DFT results

HISS run on C on Si's site with added H near the interface of pseudomorphic Si0.75Ge0.25 on Si(001), at a depth of 3.4 Å in the Si from interface 1 (remark: one site in one model; not checked against measurements) finished: binding energy of H relative to a free H atom (positive if bound), charge state 0 before and after binding = 1.76 eV, binding energy of H in the p-type limit (EF at the Si₀.₇₅Ge₀.₂₅ VBM, free-atom reference, positive if bound) = 1.80 eV, Eb vs. free H atom (EF = Ev + Eg/2 in Si₀.₇₅Ge₀.₂₅, > 0 if bound) = 1.76 eV, H removal energy referenced to the free atom at EF = Ev + Eg of Si₀.₇₅Ge₀.₂₅ (positive if bound) = 1.84 eV
DFT (r2SCAN) run on As on Si's site with added H near the interface of HfO2/SiO2 on Si0.75Ge0.25(001) strained to Si, 3.1 Å into the Si0.75Ge0.25 from interface 1, the upper (001) face of Si0.75Ge0.25 against SiO2 (remark: one site in one model; the passivant doesn't stay bonded at the defect; not checked against measurements) finished: binding energy of H in the p-type limit (EF at the Si₀.₇₅Ge₀.₂₅ VBM, free-atom reference, positive if bound) = 1.31 eV, Eb vs. free H atom (EF = Ev + Eg/2 in Si₀.₇₅Ge₀.₂₅, > 0 if bound) = 1.60 eV, H removal energy referenced to the free atom at EF = Ev + Eg of Si₀.₇₅Ge₀.₂₅ (positive if bound) = 1.88 eV
hybrid DFT (HSE06) run on an N dangling bond (backed by two Ga and one Al) with added H near the interface of Si3N4 on the polar faces of Al0.25Ga0.75N, 1.0 Å into the Al0.25Ga0.75N from interface 2, the N face, (000-1), of Al0.25Ga0.75N against Si3N4 (remark: one site in one model; the defect moves or rebonds away from this site; a lower structure may be missing; not checked against measurements) finished: Eb vs. free H atom (EF = Ev + Eg/2 in Al₀.₂₅Ga₀.₇₅N, > 0 if bound) = 3.45 eV, H removal energy referenced to the free atom at EF = Ev + Eg of Al₀.₂₅Ga₀.₇₅N (positive if bound) = 1.59 eV
DFT (r2SCAN) run on missing As atom with added H near the Al₂O₃-on-In-terminated-InAs(001) interface, 2.0 Å into the InAs from interface 1, its upper cation-terminated (001) face against Al₂O₃ (remark: one site in one model; a nearby site is lower; a lower state of another sort isn't counted; includes a wider rearrangement of the stack; the defect moves or rebonds away from this site; its depth differs with its charge; not checked against measurements) finished: binding energy of H relative to a free H atom (positive if bound), charge state +1 before and after binding = 1.24 eV, binding energy of H in the p-type limit (EF at the InAs VBM, free-atom reference, positive if bound) = 1.78 eV, Eb vs. free H atom (EF = Ev + Eg/2 in InAs, > 0 if bound) = 1.78 eV, H removal energy referenced to the free atom at EF = Ev + Eg of InAs (positive if bound) = 1.78 eV
DFT (r2SCAN) run on an O vacancy with added H near the interface of amorphous SiO2 on amorphous InGaZnO4, 5.6 Å into the amorphous SiO2 from interface 1 (remark: one site in one model; a lower state of another sort isn't counted; not checked against measurements) finished: E_bind of H (isolated-atom reference, positive = stable against loss of the atom), EF at the amorphous InGaZnO₄ CBM = 3.35 eV
hybrid DFT (HSE06) run on V_O with added H near the a-HfO₂/a-SiO₂ interface, distance from interface 1 into the amorphous SiO₂: 5.5 Å (remark: one site in one model; not checked against measurements) finished: binding energy of H relative to a free H atom (positive if bound), charge state +1 before and after binding = 3.89 eV, binding energy of H relative to a free H atom (positive if bound), charge state 0 before and after binding = 0.24 eV, hydrogen binding energy (positive when bound, relative to the free atom) for a midgap Fermi level in amorphous HfO₂ = 1.88 eV
hybrid DFT (HSE06) run on an O vacancy with added H near the interface of amorphous HfO2 on amorphous InGaZnO4, 0.8 Å into the amorphous InGaZnO4 from interface 1 (remark: one site in one model; includes a wider rearrangement of the stack; the passivant doesn't stay bonded at the defect; not checked against measurements) finished: binding energy of H relative to a free H atom (positive if bound), charge state +1 before and after binding = 3.78 eV
hybrid DFT (HSE06) run on •N≡Ga3 dangling bond with an added H, near the interface of HfO₂ on GaN(0001), depth 1.3 Å in the GaN, N-polar (0001̄) face against HfO₂, interface 2 (remark: one site in one model; a lower structure may be missing; not checked against measurements) finished: binding energy of H relative to a free H atom (positive if bound), charge state 0 before and after binding = 4.60 eV, binding energy of H in the p-type limit (EF at the GaN VBM, free-atom reference, positive if bound) = 4.60 eV, Eb vs. free H atom (EF = Ev + Eg/2 in GaN, > 0 if bound) = 4.14 eV, H removal energy referenced to the free atom at EF = Ev + Eg of GaN (positive if bound) = 2.53 eV
HISS run on defect complex of N_O and H near the interface of amorphous Al₂O₃ on amorphous InGaZn₄O₇, distance from interface 1 into the amorphous InGaZn₄O₇: 6.4 Å (remark: one site in one model; a nearby site is lower; a lower state of another sort isn't counted; includes a wider rearrangement of the stack; not checked against measurements) finished: binding energy of H relative to a free H atom (positive if bound), charge state +5 before and after binding = 4.05 eV, hydrogen binding energy (positive when bound, relative to the free atom) for a midgap Fermi level in amorphous InGaZn₄O₇ = 4.05 eV
HISS run on O on N's site with added H near the interface of Al2O3 on Al0.25Ga0.75N(0001), depth 3.6 Å in the Al₀.₂₅Ga₀.₇₅N, Ga-polar (0001) face against Al₂O₃, interface 1 (remark: one site in one model; the passivant doesn't stay bonded at the defect; not checked against measurements) finished: binding energy of H relative to a free H atom (positive if bound), charge state +1 before and after binding = -0.74 eV
r2SCAN+rVV10 run on O vacancy with added H near the interface of amorphous Al₂O₃ on monolayer WSe₂, distance from interface 1 into the amorphous Al₂O₃: 1.7 Å (remark: one site in one model; not checked against measurements) finished: binding energy of H relative to a free H atom (positive if bound), charge state +1 before and after binding = 3.71 eV, E_bind (free H atom reference, >0 = bound), EF = E_VBM of single-layer WSe₂ = 3.60 eV, binding energy of H relative to the free atom (positive = bound), Fermi energy at the gap centre of monolayer WSe₂ = 2.89 eV, energy to remove the bound H as a free atom, with EF at the CBM of monolayer WSe₂ = 2.19 eV
hybrid DFT (HSE06) run on O vacancy near the GeO₂-on-Ge(001) interface after H addition to the defect, distance from interface 1 into the amorphous GeO₂: 0.4 Å (remark: one site in one model; the passivant doesn't stay bonded at the defect; not checked against measurements) finished: binding energy of H relative to a free H atom (positive if bound), charge state +2 before and after binding = 1.84 eV, binding energy of H relative to a free H atom (positive if bound), charge state 0 before and after binding = 2.15 eV, binding energy of H relative to a free H atom (positive if bound), charge state -1 before and after binding = 3.02 eV, E_bind (isolated H atom reference, EF = EV + Eg/2 of Ge, > 0 if bound) = 2.35 eV, binding energy Eb with respect to a free H atom (EF at the Ge CBM, Eb > 0 if bound) = 2.68 eV
hybrid DFT (HSE06) run on V_O with added H near the a-HfO₂/a-Al₂O₃ interface, distance from interface 1 into the amorphous Al₂O₃: 0.1 Å (remark: one site in one model; a lower structure may be missing; the passivant doesn't stay bonded at the defect; not checked against measurements) finished: binding energy of H relative to a free H atom (positive if bound), charge state +2 before and after binding = 0.72 eV
HISS run on Si on Ga's site with added H near the interface of Si3N4 on the polar faces of GaN, depth 3.3 Å in the GaN, Ga-polar (0001) face against Si₃N₄, interface 1 (remark: one site in one model; not checked against measurements) finished: binding energy of H relative to a free H atom (positive if bound), charge state 0 before and after binding = 1.38 eV, H removal energy referenced to the free atom at EF = Ev + Eg of GaN (positive if bound) = 1.37 eV
hybrid DFT (HSE06) run on C on Si's site with added H near the interface of nitrided SiO2 on 4H-SiC(11-20), 6.8 Å on the 4H-SiC side of interface 1 (remark: one site in one model; not checked against measurements) finished: H removal energy referenced to the free atom at EF = Ev + Eg of 4H-SiC (positive if bound) = 2.00 eV
HISS run on defect complex of C_O and H near the interface of amorphous HfO₂ on amorphous In₃GaZn₂O₈, distance from interface 1 into the amorphous In₃GaZn₂O₈: 0.5 Å (remark: one site in one model; not checked against measurements) finished: binding energy of H relative to a free H atom (positive if bound), charge state -1 before and after binding = 4.19 eV